DFT results

Task: estimate the r2SCAN result for an O atom (bonded to 1 In and 3 Zn; to 1 In and 2 Zn without the defect; 3.98 Å from the defect) at interstitial H (charge -1; as a hydroxyl; nearest metals Zn at 2.3 Å, Zn at 2.4 Å, Zn at 2.5 Å, Zn at 2.5 Å and Zn at 2.5 Å) in amorphous In-Zn oxide (In:Zn = 1:3) (remark: such values missed their lab check; a learned potential made the glass; it may ionize in a larger cell; metals trap two of the electrons, and in HSE06 such forms are almost never as stable as charge +1; the sign means little, as η is near 1).
Answer: quadrupole coupling C_Q of ¹⁷O 2.05 MHz and field-gradient asymmetry η 0.99

Task: estimate the HSE06 result for Li(Ga)–Hᵢ in hexagonal gallium(III) nitride (charge +1, spin 1, about Cs symmetry, nucleus: H with 1 N at 1.02 Å, part of the defect, 2.79 Å from the atom with the most spin).
Answer: principal ¹H hyperfine value (smallest in size) 0.49 MHz, principal ¹H hyperfine value (middle in size) -2.28 MHz and principal ¹H hyperfine value (largest in size) 3.86 MHz

Q: What does transition-state theory on PBEsol with r2SCAN+rVV10's prefactor give for a single Co atom adsorbed on a pseudomorphic Cu bilayer on Ru(0001) (remark: not checked against measurements; the added element's arrangement is assumed; only a scale, as the barrier is under 3 kT)?
A: The rate per path of hopping in the easiest direction (250 °C) is 2.3e+11 s⁻¹ and the rate per path of hopping in the easiest direction (400 °C) is 4.5e+11 s⁻¹.

Q: What does ωB97M-V/SMD//B3LYP-D4 give for the first transition state in the aqueous oxidation of the Ge-Ge bond of GeH2(OH)-GeH3 (a cluster model of germanium) by H2SO5 (3 further explicit waters, etchant at 1 mol/L, its parts already together, multistep oxidation; at this point: Ge-O forms)?
A: The Ge-Ge Wiberg bond order (bond to the leaving group) is 0.98, the intrinsic atomic orbital charge on the central Ge is 0.66 e and the intrinsic atomic orbital charge on the leaving Ge is 0.31 e.

Q: What does RPBE//rev-vdW-DF2 give for CHCCHCCHC adsorbed on Rh(100) (remark: the same calculation in rev-vdW-DF2 missed its lab check)?
A: The formation energy (against CH4(g) and H2(g)) is 7.77 eV.

Q: What does r2SCAN+rVV10 give for the reaction O-H* + Ti(NMe2)4 → O-Ti(NMe2)3* + HNMe2 (first ligand exchange) on hydroxylated hexagonal La2O3(0001), with 10.0 OH per nm² (1.20 nm² cell)?
A: The length of the new Ti-O bond in the product is 1.75 Å.

Q: What does r2SCAN give for an O atom (bonded to 1 In and 2 Ga; 2.72 Å from the defect) at interstitial H (charge -1; as H on metal; nearest metals Ga at 1.5 Å, Ga at 2.2 Å, Ga at 2.6 Å, Ga at 3.2 Å and Ga at 3.3 Å) in amorphous indium gallium oxide with an atomic In:Ga ratio of 1:5 (remark: not checked against measurements; a learned potential made the glass; usually not the lowest form at this charge; without the cell's charged background, about 0.2 eV higher per unit of positive charge; with the core hole its sign may differ)?
A: The initial-state O 1s binding-energy shift (relative to its element's mean in the defect-free film) is -0.18 eV and the initial-state O 1s binding-energy shift (relative to the same atom without the defect) is 0.07 eV.

Task: estimate the r2SCAN+rVV10//rev-vdW-DF2 result for the surface reaction N₂H₄(ads) → 2 NH₂(ads) on Ir(211) with NH preadsorbed at a coverage of 9.1 nm⁻² (surface cell area 1.09 nm²) (remark: the same calculation in rev-vdW-DF2 missed its lab check on clean surfaces' barriers; the barrier may be too high, as the path starts above the reactants' lowest state; the saddle has no imaginary mode on a rigid slab; the layer rearranges into a higher form than its reference, and a lower one may exist; the barrier may be too low, as DFT didn't follow the whole path; any barrier to entering the layer is left out).
Answer: energy of the transition state relative to the gas-phase reactant -0.35 eV

Task: estimate the LAK on r2SCAN geometries result for a Zn atom (bonded to 4 O at 1.95 to 2.00 Å) (the lower in coupling of 2 such) in amorphous indium zinc oxide with an atomic In:Zn ratio of 1:1 (non-defective cell, melt-quench realization 7) (remark: such values missed their lab check; a learned potential made the glass).
Answer: quadrupole coupling C_Q of ⁶⁷Zn -8.9 MHz

Task: estimate the transition-state theory on RPBE with r2SCAN+rVV10's prefactor result for the Pd monomer at an A step (square microfacet) on Re(0001) (remark: the same calculation in r2SCAN+rVV10 missed its lab check on barriers).
Answer: rate per path of hopping on the terrace (25 °C) 1.7e+07 s⁻¹, rate per path of hopping on the terrace (100 °C) 1.9e+08 s⁻¹, rate per path of hopping on the terrace (250 °C) 2.9e+09 s⁻¹ and rate per path of hopping on the terrace (400 °C) 1.3e+10 s⁻¹

Task: estimate the LC-ωPBE-D3(BJ)/SMD//B3LYP-D4 result for aqueous-phase Si–N bond scission by H₃PO₄ + H₃O⁺ in the SiCN model cluster Si(CH₂SiH₃)(OH)₂-NHSiH₃ (1 M pre-complexed etchant, +3 explicit H2O, associative route) (remark: this method missed its lab check; ωB97M-V's Si-N barriers are far below those from measured etch rates).
Answer: Gibbs energy barrier at 25 °C (largest rise from the reactants or any minimum reached first) 43.7 kJ/mol and log10 of the Eyring rate per bond in s⁻¹ (25 °C, 1 mol/L of preassociated etchant) 5.1

Task: estimate the r2SCAN+rVV10 result for a shorted capacitor of polar (Pca21) HfO2 (111) between Ru(0001) electrodes (6 cation planes thick, hcp Ru strained to fit the film, abrupt single-domain model, polarization counted from cubic fluorite, with 1/2 O added and 1/2 H added for each outermost cation at its top interface, at the top electrode) (remark: this method missed its lab check; includes any change in the interface's bonding).
Answer: change in the electron barrier on polarization switching (pointing away from the electrode minus toward it) 0.17 eV and effective screening length 0.023 Å

Q: What does r2SCAN+rVV10//rev-vdW-DF2 give for the reaction Hf(NH3)CpCl* → Hf(NH3)(Cp)* + Cl* on Hf/N-terminated HfN(100) (remark: this method puts whole depositions too far uphill)?
A: The reaction energy (each species adsorbed separately) is 0.33 eV.

Q: What does harmonic transition-state theory on optB88-vdW//rev-vdW-DF2 give for CF₂O(ads) → CFO(ads) + F(ads) on the Pt(111) surface (remark: the same calculation in rev-vdW-DF2 missed its lab check on barriers)?
A: The log10 of the forward rate constant in s⁻¹ (200 °C) is 6.8, the log10 of the forward rate constant in s⁻¹ (300 °C) is 7.3, the log10 of the forward rate constant in s⁻¹ (400 °C) is 7.7, the log10 of the backward rate constant in s⁻¹ (300 °C, per site at unit coverages) is 7.4 and the log10 of the reaction probability per collision from the gas (300 °C) is -5.5.

Q: What does DD-r2SCAN give for C(Si)–v(Ge) in zinc-blende SiGe (ordered-alloy cell, N↑ − N↓ equivalent to 0 μB with defect charge 0 and 1 μB with defect charge -1) (remark: the same atoms are lower as another defect; the spin is unsure; may be a broken-symmetry spin state; such values missed their lab check)?
A: The vertical emission energy if radiative (electron capture at charge 0) is 0.36 eV, the vertical photoionization energy (electron release from charge -1) is 0.87 eV, the vertical emission energy if radiative (hole capture at charge -1) is 0.23 eV and the vertical photoionization energy (hole release from charge 0) is 0.74 eV.

Task: estimate the HISS result for B on Si's site next to C on Si's site in β-Si3N4 (space group P63/m) (net spin 1 μB at charge 0 and 0 μB at charge -1, in a metastable form at charge -1) (remark: the pair isn't bound at some charges; such values missed their lab check).
Answer: vertical emission energy if radiative (electron capture at charge 0) 3.39 eV, vertical photoionization energy (electron release from charge -1) 5.42 eV, vertical emission energy if radiative (hole capture at charge -1) 1.21 eV and vertical photoionization energy (hole release from charge 0) 3.23 eV

Task: estimate the r2SCAN ΔSCF on r2SCAN+rVV10 geometries result for a Cl atom (bonded to 3 W of the surface; one of 3 alike) of reacted PCl3 (split into P (on W) and 3 × Cl (on W)) on clean W(110) surface (coverage 0.88 × 10¹⁴ cm⁻²) (remark: not checked against measurements; other products may be lower).
Answer: core-level Cl 2p3/2 binding-energy shift (relative to Cl bonded to P in gaseous PCl3, after adding the adsorbate-free surface's work function) -1.92 eV, initial-state part of the Cl 2p3/2 shift (relative to Cl bonded to P in gaseous PCl3, after adding the adsorbate-free surface's work function) 1.02 eV and final-state (screening) part of the Cl 2p3/2 shift (relative to Cl bonded to P in gaseous PCl3, after adding the adsorbate-free surface's work function) -2.94 eV

Task: estimate the PBE0-D3(BJ)/SMD//B3LYP-D4 result for the aqueous-phase attack of the OH⁻ ion that cleaves the Si–N bond of SiF₃-N(SiH₃)₂ (a cluster representing silicon nitride) (1 M etchant, 2 more waters treated explicitly, associative channel) (remark: this method missed its lab check; no saddle was found, so a constrained structure stands in for it; in ωB97M-V/SMD it lies below a neighboring minimum, so is no barrier from that side).
Answer: Gibbs energy of the first transition state relative to the separated reactants (Si-O forms and H transfer, 25 °C) 35.5 kJ/mol

Q: What does r2SCAN+rVV10 give for the band of the bend of OH bonded to Ga and In (the higher in wavenumber of 2 such; one mode per cell) at the reacting site after the step O-ZrCl3* + H2O → O-ZrCl2(OH)* + HCl (earlier: ZrCl4 binds at O-H and loses Cl as HCl) on a-InGaZnO₄ with 6.9 surface OH sites per nm² (cell area 1.2 nm²) (remark: such values missed their lab check in r2SCAN+rVV10; one small patch, and a learned potential made the glass; other bonds also changed, which the equation doesn't show; the product may have lower forms)?
A: The harmonic wavenumber is 1100 cm-1 and the harmonic wavenumber with D in place of H is 808 cm-1.

Q: What does rev-vdW-DF2 give for the reaction AlH3(N(CH3)3)* → AlH3* + N(CH3)3* on Al-terminated RuAl(100) precovered with 2.5 Me-amd per nm² (1.61 nm² cell, Me-amd: N,N'-dimethylacetamidinate) (remark: this method missed its lab check on clean surfaces' barriers; only an estimate, as no saddle converged)?
A: The activation barrier from the adsorbed reactant is 0.45 eV.

Task: estimate the r2SCAN ΔSCF on r2SCAN+rVV10 geometries result for an S atom (bonded to H and C, and to In of the surface; donating an H bond to O) of intact adsorbed EtSH on bare bixbyite In2O3(111) (coverage 0.56 per nm²) (remark: its lab check passed, but had no case like this; at best metastable, as a reacted form is lower).
Answer: core-level S 2p3/2 binding energy (from the vacuum level of the adsorbate-free surface, calibrated to one measured line) 168.94 eV

Q: What does r2SCAN molecular dynamics give for one impact of a neutral 25 eV Ar atom on initially bare monoclinic HfO2(-111), after adding 5.3 HF per nm² (incident along the normal, on a line that passes 1.68 Å from H 0.8 Å below the top and 1.51 Å from O 1.7 Å below the top, slab at 0 K, depths below the host's highest atom, negative above it) (remark: the total energy wasn't well conserved; one trajectory, not a mean)?
A: The gain in potential energy (at 134.7 fs) is 9.35 eV and the gain in potential energy (at 296.7 fs) is 6.85 eV.

Q: What does TASK on r2SCAN+rVV10 geometries give for a hexagonal wurtzite Al₀.₆₇Sc₀.₃₃N(0001) slab between the Ti-terminated (111) surfaces of two TiN electrodes shorted together (8 cation planes thick, ordered alloy with zigzag chains of the rarer cation, rock-salt TiN strained to fit the film, abrupt single-domain model, with Hf in place of all the outermost cations at its top interface, polarized away from the top interface) (remark: not checked against measurements; the electrode is strained by up to 5.6%)?
A: The shift of the top interface's electron barrier from the stoichiometric interface's is 0.12 eV.

Q: What does r2SCAN give for cubic aluminum antimonide (space group F4̄3m, No. 216) (under (111)[1̄1̄2] shear, all other stress components relaxed)?
A: The volume change (at 1.4% shear strain) is 0.0 %, the volume change (at 3.5% shear strain) is 0.0 %, the volume change (at 7% shear strain) is -0.1 %, the volume change (at 10.5% shear strain) is -0.2 %, the volume change (at 14% shear strain) is -0.3 % and the volume change (at 17.5% shear strain) is -0.5 %.